{"compound": "HfPdSi", "space_group": "P-62m, No. 189", "method": "HISS", "computed bandgap [eV]": 0.00}